DFT results

Compound  Case  Functional  Remark  Energy barrier for hopping into an adjacent Ti vacancy [eV]
substitutional Pt on the Ti site in amorphous Ti₄₂Si₈N₅₀  averaged over sites  DFT-r2SCAN  not checked against measurements; a learned potential made the glass; some hops don't start from their lowest state; sites were chosen for an easy hop of the host's atom  0.83
substitutional Au on the Ti site in amorphous Ti₃₈B₂₅N₃₇  averaged over sites  PBEsol on r2SCAN geometries  not checked against measurements; a learned potential made the glass; only 2 sites gave a value; sites were chosen for an easy hop of the host's atom  0.68